Relaxed structures from a DFT study of these cases:
- bulk tetragonal (P42/nmc) Hf0.5Zr0.5O2; ordered alloy, clamped to the polar phase's lattice in its (100) plane, pseudocubic indices, fourfold axis in the plane along the polar phase's long axis
- bulk rock-salt TiN; stress-free
- a shorted capacitor of tetragonal (P42/nmc) Hf0.5Zr0.5O2 (100) between N-ended TiN(111) electrodes; 8 cation planes thick, ordered alloy, clamped to the polar phase's lattice, pseudocubic indices, fourfold axis in the plane along the polar phase's long axis, rock-salt TiN strained to fit the film, abrupt single-domain model

They can include metastable forms, forms that only their symmetry keeps from distorting, and reference structures, such as a clean host or a free molecule. Many lattices were held, and may come from another functional. Learned potentials proposed many of the starting structures, and made any amorphous part.

A periodic stack of film and electrode (24 Hf, 60 N, 96 O, 50 Ti and 24 Zr atoms), relaxed in r2SCAN+rVV10 with its third lattice vector free:
254
Lattice="5.2453 0 0 0.0046 15.1053 0 -1.0093 -1.8538 36.9585" pbc="T T T"
Zr 2.589 2.158 0.128
Hf 5.216 5.405 0.149
O 1.307 3.811 0.835
O 3.956 3.774 0.828
O 2.101 10.891 1.093
O 4.725 11.755 1.116
O 2.367 13.604 1.244
O 3.975 1.188 1.275
O 1.333 6.398 1.285
O 4.983 9.026 1.275
O 1.443 1.299 1.613
O 4.063 6.295 1.604
Hf -0.006 2.602 2.208
Zr 2.615 4.983 2.201
Hf 1.098 12.331 2.336
Zr 3.722 10.325 2.357
Zr 2.887 0.06 2.643
Hf 0.257 7.482 2.674
O 1.422 3.592 3.48
O 4.066 3.959 3.477
O -0.068 11.181 3.544
O 2.539 11.494 3.524
O 1.515 8.753 3.663
O 4.134 8.872 3.748
O 1.473 13.786 3.713
O 4.145 13.926 3.678
O 4.552 1.41 3.814
O 1.863 6.153 3.814
O 2.007 1.017 4.232
O 4.589 6.494 4.213
Hf 0.321 -0.069 4.922
Zr 3.006 2.69 4.903
Hf 0.378 4.86 4.902
Zr 2.933 7.623 4.927
Hf 0.404 9.855 5.068
Zr 3.029 12.812 5.064
O 1.965 4.006 6.02
O 4.135 11.296 6.009
O 1.49 11.371 6.003
O 4.591 3.582 6.055
O 1.85 8.861 6.193
O 4.468 13.827 6.216
O 4.443 8.778 6.313
O 1.787 13.883 6.299
O 0.693 6.12 6.549
O 0.699 1.081 6.588
O 3.324 1.47 6.579
O 3.323 6.507 6.622
Zr 2.92 10.232 7.337
Hf 0.303 12.441 7.335
Hf 4.885 2.347 7.703
Zr 2.258 5.2 7.694
Zr 2.296 0.185 7.76
Hf 4.906 7.369 7.764
O 4.491 11.198 8.531
O 1.865 11.5 8.513
O 0.844 3.75 8.691
O 3.48 3.793 8.703
O 0.802 8.763 8.81
O 3.464 8.839 8.81
O 0.814 13.826 8.81
O 3.436 13.923 8.855
O 1.095 1.242 9.113
O 3.738 1.3 9.112
O 1.074 6.255 9.09
O 3.712 6.304 9.127
Hf 4.878 -0.146 10.099
Zr 2.291 2.692 10.107
Hf 4.901 4.844 10.065
Zr 2.234 7.717 10.059
Hf 4.92 9.907 10.086
Zr 2.302 12.779 10.098
O 3.414 11.308 11.122
O 0.747 11.392 11.08
O 1.186 3.952 11.242
O 3.83 3.633 11.258
O 1.101 8.895 11.314
O 3.723 8.804 11.382
O 3.718 13.837 11.393
O 1.09 13.871 11.395
O 0.062 1.104 11.644
O 2.668 1.432 11.711
O -0.046 6.144 11.663
O 2.591 6.512 11.686
Zr 2.195 10.229 12.398
Hf 4.839 12.486 12.46
Hf 4.238 2.33 12.827
Zr 1.503 5.217 12.834
Zr 1.749 0.105 12.907
Hf 4.209 7.405 12.855
O 1.191 11.558 13.544
O 3.768 11.231 13.709
O -0.004 3.79 13.93
O 2.638 3.783 13.854
O 0.164 8.825 13.92
O 2.819 8.846 13.892
O 0.259 13.878 13.885
O 0.527 1.327 14.049
O 2.954 6.315 14.095
O 2.91 13.854 14.083
O 3.189 1.249 14.3
O 0.308 6.318 14.259
Zr 1.586 7.735 15.071
Hf 4.523 -0.043 15.198
Hf 4.227 9.972 15.229
Zr 1.863 12.525 15.197
Hf 3.936 4.797 15.265
Zr 1.414 2.788 15.393
O 0.698 10.694 15.998
O 3.052 3.396 16.328
O 0.454 4.392 16.357
O 3.348 11.66 16.358
O 0.54 13.532 16.449
O 0.641 1.115 16.506
O 2.68 6.253 16.49
O 0.034 8.257 16.513
O 2.764 9.015 16.505
O 3.252 -0.716 16.657
Zr 1.681 -0.09 17.834
Zr 1.036 9.644 17.79
Hf 4.352 12.793 17.802
Zr 1.251 5.535 17.944
Hf 3.705 7.57 17.85
O 4.646 5.955 18.415
O 0.279 11.356 18.495
O 1.862 7.637 18.578
O 2.593 1.3 18.782
O -0.04 -0.676 18.907
O 2.628 13.188 18.895
O 4.713 8.907 19.017
O 1.994 4.206 19.061
Hf 2.917 2.792 20.061
Ti -0.275 -0.3 20.743
Ti 2.366 13.079 20.753
Ti -0.35 8.767 20.903
N 1.52 -0.403 21.288
N 4.018 1.268 21.331
N 4.026 7.175 21.436
N 1.463 8.728 21.443
N 4.129 13.263 21.375
N 1.52 2.593 21.523
N 4.024 4.055 21.481
N 4.021 10.311 21.534
N 1.391 11.655 21.49
N 1.426 5.658 21.599
Ti -0.347 5.701 22.26
Ti 2.274 7.241 22.286
Ti 2.316 10.227 22.344
Ti -0.239 2.592 22.405
Ti -0.295 11.807 22.352
Ti 2.312 0.894 22.456
Ti 2.281 4.241 22.57
N 0.628 1.145 23.787
N 3.223 2.597 23.817
N 0.585 4.091 23.774
N 3.232 5.631 23.751
N 0.59 7.082 23.849
N 3.069 8.651 23.849
N 3.117 -0.319 23.894
N 0.584 10.213 23.884
N 3.219 11.602 23.856
N 0.479 13.099 23.924
Ti 1.337 -0.501 24.823
Ti 1.363 8.636 24.841
Ti 4.102 1.076 24.896
Ti 4.046 7.117 24.905
Ti 4.059 10.12 24.876
Ti 1.427 11.683 24.946
Ti 3.964 13.214 24.852
Ti 1.527 2.583 25.006
Ti 4.154 4.113 24.963
Ti 1.416 5.63 24.992
N -0.32 -0.42 26.143
N 2.3 13.166 26.143
N 2.322 1.097 26.172
N -0.287 2.594 26.161
N 2.337 4.107 26.168
N -0.323 5.643 26.152
N 2.305 7.153 26.16
N -0.321 8.643 26.156
N 2.319 10.148 26.18
N -0.336 11.64 26.185
Ti 3.146 -0.428 27.345
Ti 0.558 7.104 27.331
Ti 0.567 1.097 27.377
Ti 3.204 2.621 27.406
Ti 0.536 4.144 27.369
Ti 3.206 5.602 27.35
Ti 3.176 8.653 27.402
Ti 0.566 10.138 27.429
Ti 3.209 11.664 27.395
Ti 0.563 13.187 27.356
N 1.439 -0.418 28.572
N 4.052 1.085 28.565
N 1.435 2.594 28.568
N 4.081 4.113 28.587
N 1.447 5.629 28.552
N 4.062 7.138 28.586
N 1.41 8.64 28.595
N 4.052 10.14 28.615
N 1.445 11.648 28.593
N 4.066 13.172 28.559
Ti -0.274 -0.395 29.759
Ti 2.371 4.049 29.778
Ti -0.419 5.615 29.812
Ti 2.283 7.187 29.763
Ti -0.282 11.568 29.83
Ti 2.225 13.174 29.806
Ti 2.325 1.018 29.857
Ti -0.283 2.649 29.851
Ti -0.299 8.662 29.904
Ti 2.396 10.181 29.922
N 3.268 -0.439 30.879
N 0.514 1.164 30.861
N 3.136 2.529 30.854
N 0.642 4.131 30.874
N 3.147 5.685 30.888
N 3.141 8.563 30.925
N 3.162 11.751 30.941
N 0.53 13.101 30.924
N 0.537 7.117 30.982
N 0.667 10.141 30.959
Ti 1.495 5.586 32.064
Ti 4.108 13.168 32.06
Ti 4.055 1.078 32.382
Ti 1.422 2.633 32.388
Ti 4.064 7.115 32.505
Ti 1.503 8.736 32.521
Ti 1.453 11.737 32.567
N -0.389 -0.459 33.236
N 2.311 1.177 33.199
N -0.315 2.547 33.204
N 2.245 4.193 33.223
N 2.299 7.043 33.272
N -0.299 8.654 33.294
N 2.334 10.228 33.34
N -0.23 5.616 33.375
N 2.409 13.243 33.369
N -0.302 11.865 33.465
Ti 1.453 -0.326 33.943
Ti 4.084 4.066 33.955
Ti 4.204 10.142 34.172
Hf 4.043 -1.634 34.918
Zr 1.396 5.472 34.966
O 2.788 -0.157 35.495
O 0.173 3.929 35.502
O 0.387 -0.658 35.722
O 3.014 4.43 35.707
O 3.239 9.022 35.658
O 0.378 10.042 35.728
O 3.337 11.83 35.802
O 0.688 6.92 36.061
Zr 2.132 10.517 36.606
Hf -0.42 8.369 36.727
